Relaxed structures from a DFT study of Mn on Al's site in Al2O3 (R-3c)

They can include metastable forms and reference structures, such as a clean host or a free molecule. Learned potentials proposed many of the starting structures, and made any amorphous part.

A periodic cell (Al75MnO114, charge -1, net moment 5 μB), relaxed in HSE06:
190
Lattice="4.7596 10.9917 -4.3321 7.1393 -9.6178 -4.3321 -11.8989 -1.374 -4.3321" pbc="T T T"
Al -0.019 -0.013 -11.072
Al 0.001 -2.751 -10.588
Al -2.386 1.374 -10.589
Al 2.345 1.382 -10.593
O -3.117 -5.378 -9.752
O 1.655 -2.85 -9.753
O -3.305 -0.003 -9.752
O 4.031 1.262 -9.761
O -3.111 2.863 -9.752
O -0.926 -4.112 -9.748
O -3.111 -2.858 -9.746
O -0.733 -1.263 -9.747
O 4.032 -1.268 -9.746
O 1.449 0 -9.744
O 6.227 -0.024 -9.71
O -0.741 1.26 -9.738
O 1.625 2.863 -9.709
O -0.929 4.123 -9.744
O -3.109 5.385 -9.743
Al -4.761 -5.497 -8.902
Al 0.003 -5.506 -8.915
Al -2.385 -1.372 -8.903
Al 2.38 -1.37 -8.905
Al 7.145 -1.385 -8.893
Al -4.764 2.745 -8.906
Al -0.013 2.748 -8.893
Al 4.759 2.748 -8.917
Al -2.379 6.869 -8.902
Al -4.759 -8.253 -8.419
Al -2.376 -4.123 -8.425
Al 2.372 -4.118 -8.419
Al -4.768 0.005 -8.419
Al -0.002 0.005 -8.425
Al 4.769 -0.002 -8.424
Al 9.515 -0.005 -8.425
Al -2.384 4.121 -8.423
Al 2.373 4.114 -8.424
Al -4.761 8.247 -8.425
O -3.896 -9.657 -7.588
O -6.417 -8.358 -7.581
O -4.059 -6.747 -7.575
O -6.226 -5.491 -7.577
O -1.461 -5.495 -7.583
O 3.325 -5.477 -7.575
O -4.032 -4.231 -7.582
O 0.724 -4.164 -7.588
O 5.497 -4.228 -7.577
O -6.409 -2.641 -7.584
O -1.657 -2.629 -7.58
O 3.11 -2.63 -7.581
O 7.867 -2.637 -7.579
O -3.839 -1.371 -7.582
O 0.925 -1.358 -7.579
O 5.681 -1.379 -7.571
O 10.441 -1.373 -7.581
O -6.417 -0.119 -7.598
O -1.65 -0.113 -7.581
O 3.113 -0.108 -7.586
O 7.871 -0.116 -7.574
O -4.006 1.491 -7.614
O 0.723 1.486 -7.574
O 5.489 1.487 -7.585
O 10.232 1.48 -7.579
O -6.208 2.745 -7.598
O -1.457 2.749 -7.579
O 3.303 2.746 -7.585
O 8.056 2.75 -7.586
O -4.027 4.014 -7.584
O 0.724 4.013 -7.571
O 5.486 4.01 -7.585
O -6.413 5.604 -7.582
O -1.651 5.597 -7.577
O 3.11 5.602 -7.586
O -3.839 6.867 -7.581
O 0.927 6.865 -7.581
O -6.414 8.123 -7.58
O -1.647 8.102 -7.575
O -4.03 9.726 -7.583
O -1.856 -8.373 -7.538
O 0.816 -6.572 -7.539
Al -7.14 -6.871 -6.736
Al -2.406 -6.856 -6.732
Al 2.404 -6.854 -6.732
Al -4.761 -2.747 -6.736
Al -0.003 -2.725 -6.74
Al 4.759 -2.747 -6.736
Al 9.521 -2.748 -6.739
Al -7.14 1.374 -6.672
Al -2.381 1.372 -6.739
Al 2.379 1.375 -6.739
Al 7.139 1.372 -6.739
Al -4.76 5.494 -6.736
Al 0.001 5.495 -6.736
Al 4.761 5.496 -6.739
Al -2.379 9.588 -6.732
Al 2.39 -9.652 -6.261
Al -4.77 -5.493 -6.257
Al 0.024 -5.47 -6.261
Al 4.767 -5.489 -6.257
Al -7.146 -1.376 -6.269
Al -2.383 -1.374 -6.256
Al 2.383 -1.369 -6.257
Al 7.138 -1.375 -6.253
Al -4.755 2.743 -6.269
Al 0 2.749 -6.253
Al 4.759 2.748 -6.263
Al -9.518 2.754 -6.269
Al -2.377 6.86 -6.257
Al 2.382 6.865 -6.257
Al 7.14 6.869 -6.253
O -7.93 0.064 -5.504
O -5.61 1.344 -5.504
O -7.879 2.713 -5.503
O 4.035 -9.736 -5.412
O 1.651 -8.132 -5.429
O 6.4 -8.133 -5.421
O -0.922 -6.87 -5.429
O 3.842 -6.865 -5.414
O -3.115 -5.606 -5.414
O 1.666 -5.587 -5.377
O 6.406 -5.606 -5.412
O -5.488 -4.015 -5.412
O -0.725 -4.003 -5.412
O 4.035 -4.005 -5.411
O -8.063 -2.758 -5.42
O -3.296 -2.757 -5.421
O 1.462 -2.736 -5.406
O 6.218 -2.748 -5.411
O -10.255 -1.494 -5.416
O -5.483 -1.502 -5.423
O -0.728 -1.482 -5.415
O 4.034 -1.486 -5.42
O -3.098 0.109 -5.416
O 1.65 0.115 -5.42
O 6.41 0.111 -5.419
O -10.458 1.378 -5.423
O -0.92 1.375 -5.414
O 3.836 1.374 -5.426
O -3.1 2.64 -5.42
O 1.65 2.637 -5.419
O 6.411 2.635 -5.426
O -5.477 4.246 -5.423
O -0.73 4.233 -5.411
O 4.032 4.235 -5.426
O -3.298 5.499 -5.412
O 1.456 5.492 -5.42
O 6.218 5.496 -5.419
O -0.726 6.752 -5.412
O 4.034 6.757 -5.42
O 1.659 8.346 -5.406
O 6.41 8.353 -5.414
O 3.84 9.615 -5.415
Al 4.755 -8.246 -4.572
Al -2.376 -4.124 -4.572
Al 2.386 -4.111 -4.561
Al -9.512 0.008 -4.583
Al -4.771 0.002 -4.583
Al 0.004 0.004 -4.571
Al 4.759 0.005 -4.574
Al -2.38 4.123 -4.57
Al 2.385 4.12 -4.574
Al 4.761 8.238 -4.571
Al 2.376 -6.861 -4.092
Al -4.752 -2.743 -4.087
Al 0.006 -2.749 -4.093
Al 4.76 -2.744 -4.091
Al -2.383 1.371 -4.093
Al 2.388 1.378 -4.087
Al 0.002 5.493 -4.091
Al 4.759 5.486 -4.087
Mn -7.14 1.374 -3.906
O -3.968 -1.293 -3.256
O 3.294 -0.024 -3.282
O -4.028 1.265 -3.251
O 3.106 2.869 -3.266
O 0.917 4.123 -3.252
O 3.091 5.403 -3.282
O 3.113 -5.382 -3.239
O 0.925 -4.117 -3.242
O -1.638 -2.87 -3.247
O 3.109 -2.861 -3.247
O 0.727 -1.263 -3.249
O -6.1 -0.169 -3.206
O -1.449 0.001 -3.248
O 0.732 1.262 -3.25
O -1.648 2.86 -3.249
Al -2.359 -1.383 -2.408
Al 2.378 -1.373 -2.407
Al 0.002 2.748 -2.404
Al 0.001 0.002 -1.924

A periodic cell (Al75MnO114, net moment 4 μB), relaxed in HSE06:
190
Lattice="4.7596 10.9917 -4.3321 7.1393 -9.6178 -4.3321 -11.8989 -1.374 -4.3321" pbc="T T T"
Al -0.018 -0.011 -11.069
Al 0.001 -2.75 -10.592
Al -2.384 1.374 -10.59
Al 2.349 1.384 -10.577
O -3.302 -0.006 -9.754
O 4.024 1.262 -9.752
O -3.109 2.866 -9.757
O -3.106 -5.389 -9.744
O -0.921 -4.121 -9.747
O -3.107 -2.864 -9.747
O 1.652 -2.861 -9.747
O -0.731 -1.267 -9.749
O 4.029 -1.264 -9.746
O 1.45 -0.002 -9.742
O 6.216 -0.003 -9.744
O -0.739 1.259 -9.74
O 1.627 2.863 -9.714
O -0.929 4.125 -9.743
O -3.111 5.388 -9.747
Al -4.762 -5.497 -8.902
Al 0.011 -5.476 -8.903
Al -2.379 -1.377 -8.907
Al 2.378 -1.374 -8.903
Al 7.139 -1.375 -8.904
Al -4.757 2.748 -8.919
Al -0.014 2.748 -8.894
Al 4.757 2.745 -8.909
Al -2.382 6.872 -8.903
Al -4.769 -8.246 -8.418
Al -2.38 -4.126 -8.421
Al 2.387 -4.121 -8.424
Al -4.751 0.002 -8.43
Al 0.001 0.001 -8.422
Al 4.759 -0.001 -8.422
Al 9.516 -0.004 -8.426
Al -2.379 4.127 -8.426
Al 2.372 4.117 -8.416
Al -4.763 8.244 -8.422
O -3.885 -9.643 -7.582
O -6.419 -8.356 -7.582
O -4.054 -6.751 -7.575
O 0.76 -6.724 -7.568
O -6.225 -5.491 -7.579
O -1.455 -5.503 -7.58
O 3.31 -5.493 -7.58
O -4.031 -4.234 -7.581
O 0.732 -4.229 -7.582
O 5.492 -4.232 -7.579
O -6.409 -2.638 -7.581
O -1.649 -2.64 -7.581
O 3.11 -2.636 -7.58
O 7.869 -2.638 -7.579
O -3.834 -1.374 -7.583
O 0.924 -1.374 -7.58
O 5.682 -1.376 -7.581
O 10.44 -1.377 -7.582
O -6.41 -0.121 -7.596
O -1.646 -0.118 -7.583
O 3.109 -0.112 -7.581
O 7.866 -0.115 -7.584
O -4.002 1.494 -7.619
O 0.726 1.484 -7.572
O 5.487 1.485 -7.585
O 10.235 1.481 -7.581
O 3.302 2.746 -7.579
O 8.057 2.748 -7.585
O -6.208 2.755 -7.601
O -1.455 2.752 -7.581
O -4.026 4.017 -7.586
O 0.726 4.014 -7.568
O 5.485 4.01 -7.585
O -6.41 5.607 -7.582
O -1.651 5.61 -7.579
O 3.106 5.607 -7.582
O -3.838 6.872 -7.58
O 0.922 6.872 -7.58
O -6.414 8.126 -7.58
O -1.653 8.132 -7.579
O -4.04 9.729 -7.579
O -1.804 -8.371 -7.539
Al -7.103 1.375 -6.756
Al -7.143 -6.869 -6.74
Al -2.409 -6.864 -6.726
Al 2.403 -6.87 -6.729
Al 9.52 -2.75 -6.738
Al -4.756 -2.747 -6.739
Al 0.003 -2.746 -6.738
Al 4.761 -2.748 -6.738
Al -2.37 1.371 -6.747
Al 2.379 1.372 -6.736
Al 7.138 1.371 -6.743
Al -4.759 5.499 -6.739
Al -0.001 5.499 -6.735
Al 4.759 5.496 -6.742
Al -2.394 9.609 -6.729
Al 2.387 -9.625 -6.259
Al -4.771 -5.493 -6.255
Al 4.765 -5.492 -6.257
Al -7.135 -1.383 -6.263
Al -2.372 -1.378 -6.26
Al 2.381 -1.374 -6.256
Al 7.141 -1.376 -6.258
Al -9.522 2.742 -6.261
Al 4.758 2.747 -6.261
Al -4.731 2.756 -6.282
Al 0.005 2.751 -6.251
Al -2.379 6.868 -6.257
Al 2.38 6.87 -6.257
Al 7.139 6.873 -6.259
Al -0.004 -5.493 -6.246
O -5.594 1.342 -5.531
O 4.032 -9.731 -5.418
O 1.652 -8.134 -5.422
O 6.404 -8.131 -5.419
O -0.928 -6.875 -5.418
O 3.839 -6.869 -5.417
O -3.116 -5.605 -5.413
O 1.652 -5.606 -5.41
O 6.409 -5.607 -5.414
O -5.49 -4.007 -5.413
O -0.73 -4.01 -5.414
O 4.031 -4.009 -5.415
O -8.062 -2.747 -5.414
O -3.301 -2.748 -5.417
O 1.459 -2.749 -5.416
O 6.218 -2.749 -5.414
O -10.251 -1.486 -5.413
O -5.486 -1.487 -5.418
O -0.724 -1.488 -5.415
O 4.032 -1.485 -5.414
O -7.877 0.108 -5.414
O -3.087 0.109 -5.421
O 1.656 0.111 -5.412
O 6.413 0.109 -5.42
O -10.447 1.373 -5.415
O -0.914 1.375 -5.415
O 3.838 1.374 -5.416
O -3.092 2.639 -5.423
O 1.656 2.637 -5.409
O 6.411 2.634 -5.423
O -7.85 2.654 -5.424
O -5.48 4.232 -5.418
O -0.725 4.236 -5.41
O 4.032 4.235 -5.418
O -3.299 5.497 -5.414
O 1.46 5.498 -5.411
O 6.218 5.498 -5.423
O -0.728 6.758 -5.414
O 4.031 6.758 -5.416
O 1.651 8.355 -5.416
O 6.41 8.357 -5.415
O 3.836 9.617 -5.416
Al 4.757 -8.246 -4.572
Al -2.382 -4.122 -4.571
Al 2.381 -4.121 -4.572
Al -4.74 0.005 -4.599
Al 0.005 0 -4.572
Al 4.764 0.001 -4.577
Al -2.375 4.123 -4.572
Al 2.384 4.123 -4.573
Al 4.759 8.244 -4.573
Al -9.547 -0.001 -4.549
Al 2.377 -6.869 -4.09
Al -4.761 -2.745 -4.09
Al 0.001 -2.747 -4.091
Al 4.758 -2.747 -4.091
Mn -7.143 1.377 -4.083
Al -2.371 1.376 -4.097
Al 2.385 1.376 -4.087
Al 0.003 5.495 -4.089
Al 4.762 5.498 -4.097
O 3.107 -5.382 -3.251
O 0.921 -4.12 -3.25
O -4.02 -1.263 -3.255
O -1.453 0.001 -3.25
O -4.028 1.264 -3.26
O -1.649 -2.861 -3.249
O 3.106 -2.857 -3.249
O 0.73 -1.262 -3.249
O -6.187 -0.033 -3.239
O 3.305 0.001 -3.244
O 0.733 1.262 -3.247
O -1.648 2.861 -3.25
O 3.122 2.86 -3.242
O 0.927 4.119 -3.247
O 3.113 5.382 -3.246
Al -2.375 -1.375 -2.41
Al 2.379 -1.372 -2.405
Al 0 2.746 -2.404
Al -0.001 0.001 -1.925

A periodic cell (Al75MnO114, charge +1, net moment 3 μB), relaxed in HSE06:
190
Lattice="4.7596 10.9917 -4.3321 7.1393 -9.6178 -4.3321 -11.8989 -1.374 -4.3321" pbc="T T T"
Al 0.002 0 -11.083
Al 0.006 -2.754 -10.596
Al -2.378 1.383 -10.596
Al 2.38 1.375 -10.59
O -3.113 -5.383 -9.748
O -0.928 -4.114 -9.736
O -3.113 -2.862 -9.748
O 1.651 -2.861 -9.747
O -0.725 -1.264 -9.748
O 4.032 -1.264 -9.746
O -3.303 0.004 -9.748
O 1.458 -0.004 -9.748
O 6.217 -0.001 -9.748
O -0.733 1.253 -9.736
O 4.03 1.261 -9.746
O -3.108 2.861 -9.747
O 1.65 2.859 -9.746
O -0.922 4.121 -9.748
O -3.106 5.386 -9.749
Al -2.38 -1.374 -8.98
Al -4.769 -5.499 -8.907
Al 0.001 -5.497 -8.905
Al 2.386 -1.38 -8.907
Al 7.138 -1.375 -8.908
Al 0 2.749 -8.905
Al 4.76 2.747 -8.905
Al -4.758 2.757 -8.907
Al -2.384 6.869 -8.904
Al -4.759 -8.243 -8.422
Al -2.394 -4.147 -8.438
Al 2.384 -4.125 -8.428
Al -4.774 0.025 -8.438
Al 0.028 0 -8.438
Al 4.758 0 -8.422
Al 9.519 0 -8.427
Al -2.379 4.127 -8.428
Al 2.38 4.116 -8.422
Al -4.759 8.243 -8.424
O -3.839 -9.617 -7.58
O -6.41 -8.356 -7.58
O -1.653 -8.355 -7.58
O -4.031 -6.754 -7.58
O 0.728 -6.759 -7.581
O -6.216 -5.492 -7.58
O -1.458 -5.492 -7.579
O 3.304 -5.5 -7.585
O -4.03 -4.228 -7.579
O 0.731 -4.237 -7.582
O 5.487 -4.233 -7.582
O -6.415 -2.637 -7.582
O -1.642 -2.624 -7.582
O 3.104 -2.637 -7.58
O 7.867 -2.635 -7.583
O -3.832 -1.389 -7.582
O 0.916 -1.376 -7.579
O 5.681 -1.373 -7.58
O 10.441 -1.373 -7.58
O -6.407 -0.113 -7.579
O -1.667 -0.11 -7.582
O 3.105 -0.113 -7.58
O 7.869 -0.112 -7.58
O -4.027 1.481 -7.579
O 0.725 1.483 -7.579
O 5.488 1.484 -7.58
O 10.247 1.485 -7.58
O -6.214 2.746 -7.581
O 3.302 2.746 -7.58
O 8.063 2.748 -7.583
O -1.456 2.752 -7.582
O -4.028 4.007 -7.58
O 0.729 4.01 -7.581
O 5.489 4.007 -7.581
O -6.412 5.607 -7.58
O -1.649 5.611 -7.585
O 3.11 5.608 -7.581
O -3.838 6.868 -7.582
O 0.927 6.877 -7.591
O -6.412 8.13 -7.583
O -1.658 8.133 -7.579
O -4.034 9.73 -7.581
Al 9.518 -2.75 -6.751
Al 7.138 1.376 -6.751
Al -7.14 -6.868 -6.741
Al -2.379 -6.871 -6.738
Al 2.38 -6.871 -6.741
Al -4.792 -2.77 -6.734
Al 0.035 -2.765 -6.734
Al 4.757 -2.749 -6.741
Al -7.141 1.374 -6.738
Al -2.383 1.413 -6.734
Al 2.38 1.375 -6.738
Al -4.758 5.495 -6.741
Al 0 5.497 -6.741
Al 4.761 5.49 -6.735
Al -2.386 9.619 -6.734
Al 2.378 -9.619 -6.25
Al -4.756 -5.505 -6.257
Al 0.001 -5.503 -6.256
Al 4.758 -5.494 -6.257
Al -7.147 -1.372 -6.256
Mn -2.38 -1.374 -6.324
Al 2.385 -1.366 -6.257
Al 7.13 -1.377 -6.264
Al -9.519 2.747 -6.258
Al -4.77 2.749 -6.257
Al 4.758 2.748 -6.258
Al 0.005 2.753 -6.256
Al -2.381 6.868 -6.257
Al 2.381 6.869 -6.25
Al 7.141 6.87 -6.257
O 4.031 -9.73 -5.419
O 1.652 -8.132 -5.418
O 6.409 -8.132 -5.416
O -0.924 -6.87 -5.414
O 3.836 -6.871 -5.419
O -3.106 -5.604 -5.414
O 1.651 -5.606 -5.416
O 6.408 -5.608 -5.414
O -5.476 -4.006 -5.411
O -0.724 -4.002 -5.418
O 4.028 -4.009 -5.417
O -8.061 -2.749 -5.416
O -3.282 -2.742 -5.435
O 1.447 -2.739 -5.411
O 6.215 -2.748 -5.415
O -10.248 -1.487 -5.418
O -5.484 -1.494 -5.418
O -0.744 -1.471 -5.435
O 4.031 -1.485 -5.415
O -7.868 0.113 -5.414
O -3.114 0.091 -5.435
O 1.646 0.113 -5.414
O 6.42 0.112 -5.404
O -10.443 1.375 -5.414
O -5.681 1.37 -5.414
O -0.932 1.374 -5.418
O 3.838 1.373 -5.414
O -7.868 2.637 -5.414
O -3.112 2.623 -5.411
O 1.651 2.635 -5.414
O 6.413 2.639 -5.416
O -5.49 4.234 -5.415
O -0.73 4.233 -5.416
O 4.032 4.234 -5.414
O -3.302 5.493 -5.417
O 1.456 5.497 -5.418
O 6.217 5.498 -5.414
O -0.727 6.758 -5.419
O 4.031 6.759 -5.416
O 1.651 8.357 -5.419
O 6.409 8.357 -5.419
O 3.836 9.618 -5.419
Al 4.759 -8.243 -4.576
Al -2.364 -4.138 -4.559
Al 2.382 -4.125 -4.572
Al -9.52 0 -4.573
Al -4.782 -0.006 -4.559
Al 0.006 0.022 -4.559
Al 4.758 0 -4.573
Al -2.379 4.126 -4.572
Al 2.38 4.123 -4.573
Al 4.76 8.244 -4.576
Al 2.38 -6.869 -4.092
Al 0.008 -2.765 -4.069
Al -4.779 -2.747 -4.069
Al 4.754 -2.75 -4.095
Al -7.145 1.376 -4.09
Al -2.369 1.389 -4.069
Al 2.384 1.377 -4.09
Al -0.001 5.496 -4.092
Al 4.76 5.495 -4.09
O 3.109 -5.384 -3.25
O -1.649 -2.858 -3.257
O 3.104 -2.86 -3.253
O -4.031 -1.265 -3.257
O 0.72 -1.262 -3.259
O -1.461 0.001 -3.257
O -4.027 1.255 -3.259
O 0.924 -4.129 -3.247
O -6.218 -0.002 -3.249
O 3.302 0.001 -3.249
O 0.727 1.264 -3.249
O -1.647 2.865 -3.247
O 3.109 2.861 -3.248
O 0.924 4.124 -3.249
O 3.11 5.385 -3.248
Al -2.38 -1.374 -2.407
Al 2.378 -1.374 -2.409
Al 0.004 2.753 -2.402
Al -0.001 0.002 -1.918

A periodic cell (Al75MnO114, charge +1, net moment 3 μB), relaxed in HSE06:
190
Lattice="4.7596 10.9917 -4.3321 7.1393 -9.6178 -4.3321 -11.8989 -1.374 -4.3321" pbc="T T T"
Al -0.004 -0.001 -11.069
Al 0 -2.743 -10.593
Al -2.378 1.374 -10.588
Al 2.372 1.357 -10.567
O 6.212 0.006 -9.757
O 4.029 1.264 -9.755
O 1.659 2.86 -9.757
O -3.105 -5.387 -9.746
O -0.923 -4.119 -9.749
O -3.108 -2.862 -9.748
O 1.649 -2.865 -9.745
O -0.729 -1.262 -9.748
O 4.028 -1.263 -9.747
O -3.302 0.001 -9.746
O 1.455 -0.007 -9.744
O -0.725 1.262 -9.75
O -3.108 2.859 -9.747
O -0.922 4.122 -9.748
O -3.109 5.383 -9.748
Al -4.76 -5.493 -8.905
Al 0.004 -5.458 -8.9
Al -2.378 -1.375 -8.908
Al 2.378 -1.38 -8.9
Al 7.139 -1.374 -8.907
Al -4.758 2.75 -8.917
Al 0 2.748 -8.907
Al 4.76 2.748 -8.905
Al -2.382 6.868 -8.905
Al -4.764 -8.235 -8.422
Al -2.383 -4.118 -8.424
Al 2.39 -4.122 -8.422
Al -4.751 -0.003 -8.431
Al -0.002 -0.001 -8.421
Al 4.758 -0.001 -8.416
Al 9.521 -0.001 -8.421
Al -2.378 4.123 -8.425
Al 2.38 4.123 -8.416
Al -4.761 8.239 -8.424
O -3.827 -9.608 -7.577
O -6.411 -8.355 -7.581
O -1.636 -8.34 -7.601
O -4.025 -6.757 -7.581
O 0.734 -6.78 -7.601
O -6.215 -5.496 -7.581
O -1.447 -5.497 -7.584
O 3.301 -5.502 -7.581
O -4.028 -4.236 -7.58
O 0.733 -4.248 -7.577
O 5.487 -4.236 -7.581
O -6.406 -2.636 -7.582
O -1.648 -2.638 -7.581
O 3.11 -2.637 -7.581
O 7.869 -2.638 -7.582
O -3.836 -1.375 -7.582
O 0.923 -1.377 -7.581
O 5.683 -1.374 -7.584
O 10.443 -1.375 -7.582
O -6.407 -0.115 -7.582
O -1.652 -0.113 -7.582
O 3.108 -0.112 -7.582
O 7.867 -0.112 -7.585
O -4.04 1.486 -7.57
O 0.729 1.486 -7.585
O 5.488 1.486 -7.585
O 10.25 1.487 -7.581
O -1.459 2.747 -7.582
O 3.303 2.747 -7.585
O 8.062 2.747 -7.582
O -6.217 2.752 -7.582
O -4.033 4.013 -7.582
O 0.729 4.009 -7.584
O 5.488 4.009 -7.585
O -6.411 5.609 -7.582
O -1.652 5.609 -7.581
O 3.109 5.608 -7.582
O -3.837 6.873 -7.58
O 0.921 6.869 -7.581
O -6.41 8.135 -7.581
O -1.655 8.136 -7.581
O -4.036 9.738 -7.584
Al -7.139 1.374 -6.815
Al -7.14 -6.869 -6.739
Al 2.402 -6.877 -6.725
Al -2.385 -6.848 -6.725
Al -4.751 -2.751 -6.741
Al 0.001 -2.744 -6.737
Al 4.761 -2.748 -6.739
Al 9.518 -2.746 -6.741
Al -2.377 1.373 -6.741
Al 2.379 1.373 -6.742
Al 7.14 1.373 -6.742
Al -4.761 5.504 -6.741
Al -0.001 5.494 -6.739
Al 4.76 5.497 -6.742
Al -2.396 9.601 -6.725
Al -4.765 -5.495 -6.256
Al 4.764 -5.493 -6.256
Al -7.126 -1.399 -6.273
Al -2.376 -1.377 -6.261
Al 2.38 -1.376 -6.256
Al 7.14 -1.375 -6.259
Al -9.547 2.748 -6.273
Al -0.001 2.747 -6.259
Al 4.76 2.748 -6.261
Al -4.745 2.772 -6.273
Al -2.379 6.864 -6.256
Al 2.379 6.87 -6.256
Al 7.139 6.871 -6.259
Al 2.398 -9.617 -6.235
Al -0.01 -5.481 -6.235
O 4.038 -9.728 -5.412
O 1.651 -8.135 -5.423
O 6.416 -8.131 -5.413
O -0.92 -6.869 -5.423
O 3.839 -6.872 -5.415
O -3.108 -5.606 -5.415
O 1.648 -5.616 -5.425
O 6.415 -5.608 -5.415
O -5.49 -4.007 -5.415
O -0.733 -4.005 -5.412
O 4.031 -4.011 -5.416
O 1.456 -2.751 -5.418
O -8.061 -2.743 -5.414
O -3.305 -2.744 -5.413
O 6.217 -2.748 -5.416
O -10.251 -1.488 -5.417
O -5.491 -1.48 -5.413
O -0.728 -1.486 -5.416
O 4.03 -1.486 -5.415
O -7.878 0.124 -5.416
O -3.105 0.11 -5.417
O 1.652 0.111 -5.414
O 6.412 0.112 -5.417
O -10.435 1.373 -5.413
O -5.688 1.359 -5.416
O -0.924 1.374 -5.416
O 3.838 1.375 -5.414
O -7.852 2.638 -5.416
O -3.113 2.634 -5.414
O 1.651 2.634 -5.417
O 6.41 2.636 -5.414
O -5.492 4.228 -5.413
O -0.728 4.233 -5.416
O 4.031 4.232 -5.414
O -3.304 5.492 -5.415
O 1.457 5.496 -5.415
O 6.216 5.496 -5.417
O -0.729 6.758 -5.416
O 4.03 6.757 -5.414
O 1.649 8.358 -5.418
O 6.412 8.357 -5.416
O 3.837 9.617 -5.416
Al 4.766 -8.243 -4.568
Al -2.384 -4.118 -4.568
Al 2.38 -4.123 -4.575
Al -9.554 -0.016 -4.568
Al -4.728 -0.023 -4.568
Al -0.001 -0.002 -4.575
Al 4.761 -0.003 -4.585
Al -2.377 4.12 -4.573
Al 2.377 4.122 -4.585
Al 4.759 8.245 -4.575
Mn -7.139 1.374 -4.159
Al 2.381 -6.871 -4.084
Al -4.765 -2.757 -4.09
Al 4.76 -2.751 -4.093
Al 0 -2.746 -4.089
Al -2.375 1.374 -4.092
Al 2.373 1.368 -4.098
Al -0.002 5.497 -4.093
Al 4.758 5.504 -4.099
O 3.107 -5.384 -3.252
O 0.922 -4.123 -3.252
O 0.729 -1.261 -3.25
O -6.238 0.005 -3.269
O -4.036 1.253 -3.252
O 0.921 4.118 -3.25
O -1.653 -2.859 -3.249
O 3.109 -2.859 -3.25
O -4.045 -1.259 -3.245
O -1.46 -0.002 -3.249
O 3.308 0.008 -3.238
O 0.727 1.261 -3.25
O -1.654 2.858 -3.248
O 3.105 2.857 -3.25
O 3.113 5.375 -3.238
Al -2.377 -1.377 -2.405
Al 2.378 -1.376 -2.409
Al -0.007 2.742 -2.409
Al -0.004 -0.003 -1.929
